Simulation summary

Within HSE, the (010) Ca$_{2}$MnO$_{4}$ surface [Pbam, #55] (4.6 Å thin film) is found to have a calculated VBM–CBM gap of 2.7 eV.
A neutral H-site vacancy (site 3 of 3) in LiH$_{3}$NI [P2$_{1}$, #4] (24-atom host supercell) was studied in PBE0 (remark: doubtful), where its calculated largest eigenvalue gap in the neighborhood of the Fermi level equals 3.341 eV.
Hg3ZnSe2Te2 [R3m] was studied in r²SCAN, where its calculated VBM–CBM gap equals 0.0 eV.
the (010) TaW$_{3}$ surface [Immm, #71] (6.7 Å thin film) was studied in HSE, where its vacuum work function equals 4.9 eV.